First-principles data

Calculations on AcInOTe2 [P4/nmm] with r²SCAN yield a calculated E_gap of 0.53 eV.

With OFR2, we obtain for the zirconium lithium germanide ZrLiGe [I4/mmm] an average DOS within approximately ±0.2 eV of the Fermi level of 0.380 states/eV per atom.

Calculations on MoN (molybdenum mononitride) [Pnma] (ε_[001] = -2.4%, uniaxial) with LDA yield an average DOS within approximately ±0.2 eV of the Fermi level of 0.404 states/eV per atom.

Calculations on Te2Se [P-3m1] with mTASK yield an average Fermi velocity of 6.433 10⁵ m/s.

With HSE, we obtain for Ta5Cu [C2/m] (on the lattice of Mo5Cu) a calculated E_gap of 0.00 eV.

With r²SCAN, we obtain for intermetallic W4Cr9 [R-3m] ((0001) in-plane biaxial strain of -1.6%) (remark: doubtful) a strain energy of 11.47 meV per atom.

With GGA-PBEsol, we obtain for the copper indium gallium selenide CuInGa4Se8 [P-42m] an electron effective mass m* of 0.08 m₀.

With GGA-PBEsol, we obtain for kesterite-type copper zinc silicon sulfide (in the Cu2ZnGeS4 lattice) a second-order elastic constant C13 of 61.15 GPa, a second-order elastic constant C33 of 110.6 GPa, a second-order elastic constant C44 of 51.14 GPa, a Poisson's ratio (Hill) of 0.287, a longitudinal sound speed in the polycrystalline material of 5.658 km/s and an aggregate shear-wave velocity VS of 3.092 km/s.

Calculations on Y3Cd2Al7 [R-3m] with GGA-PBEsol yield a calculated E_gap of 0.00 eV.

Calculations on Ge9Si [I-4] with GGA-PBEsol (remark: doubtful: the gap is so narrow that the bands may be inverted) yield an electron effective mass m* of 0.11 m₀.

Calculations on CdSn2Se3 [Immm] with SCAN yield a calculated E_gap of 0.00 eV.

Calculations on the lanthanum lithium cadmium arsenide LaLiCdAs2 [P3m1] with HSE yield a cell volume per atom of 24.0 Å^3/atom.

With r²SCAN+rVV10, we obtain for the zirconium vanadium carbide ZrV2C2 [Immm] (remark: doubtful: it includes the strain energy of another functional's geometry) a formation energy per atom of -0.78 eV/atom.

With r²SCAN, we obtain for the zirconium ruthenium silicide Zr4RuSi4 [C2/m] a mean bond length between the Ru site and its 4 nearest neighbours of 2.388 Å.

Calculations on PbZrO3 [R-3] with PET-OMat-S (machine-learned potential) yield a GH of 19.75 GPa, a Young's modulus E in the Hill approximation of 50.14 GPa, a second-order elastic constant C11 of 145.3 GPa, a second-order elastic constant C12 of 57.34 GPa, a second-order elastic constant C13 of 17.81 GPa and a second-order elastic constant C33 of 17.58 GPa.

With HSE06+D3(BJ), we obtain for C14H14N4O6 [P-1] (remark: doubtful: the cell isn't fully relaxed) a calculated E_gap of 3.51 eV.

With SevenNet-0 (machine-learned potential), we obtain for the silver holmium oxide AgHoO2 [R-3m] (remark: not the ground state) a formation energy per atom of -2.20 eV/atom.

With TASK, we obtain for CsTaAs2O8 [C2/m] (-0.5% biaxial strain in the (010) plane) a calculated direct band gap of 4.463 eV.

Calculations on tetragonal strontium molybdate(IV) with r²SCAN yield a calculated E_gap of 0.00 eV.

With SevenNet-0 (machine-learned potential), we obtain for ZrNiCuSi2 [I-4m2] a GH of 40.82 GPa, a Young's modulus E in the Hill approximation of 112.0 GPa, a second-order elastic constant C11 of 180.2 GPa, a second-order elastic constant C12 of 119.1 GPa, a second-order elastic constant C13 of 128.0 GPa and a second-order elastic constant C33 of 212.2 GPa.

Calculations on the rubidium potassium niobium oxide Rb2KNb3O9 [P3m1] with r²SCAN yield a strong-absorption edge at α = 10 × 10⁴ cm⁻¹ of 3.828 eV, a reflectance at 589 nm of 16.31 %, a RI at 589 nm of 2.355, a 589 nm extinction coefficient of 0.000, a RI at 193 nm of 1.011 and a 193 nm extinction coefficient of 0.705.

With r²SCAN-L, we obtain for the calcium palladium oxide CaPdO3 [P6_3/mmc] an electron effective mass m* of 0.95 m₀.

With r²SCAN+rVV10, we obtain for the lithium rhenium bromide Li2ReBr6 [P-31m] (remark: not the ground state; doubtful) a harmonic average of the effective mass of holes over crystal directions of 1.442 m₀.

Calculations on a two-dimensional crystal of HfSSe with LDA+SOC yield an E_vac − E_VBM of 5.84 eV.